When the oxidation of the Si–Si bond in the silicon cluster model Si(SiH₃)F₂-SiH₃ by HO₂⁻ in aqueous solution (1 explicit waters beyond the reactants, c(etchant) = 1 mol/L, multistep oxidation) is calculated with ωB97M-V/SMD//B3LYP-D4 (remark: this method missed its lab check; with so few waters the separated reactants lie too high, so the etchant seems too reactive), the electronic energy of the fourth transition state relative to the separated reactants (2 Si-O bonds form, Si-Si breaks, O-O breaks and H transfer) is -87.1 kJ/mol and the Eel(product complex) − Eel(separated reactants) is -676.6 kJ/mol.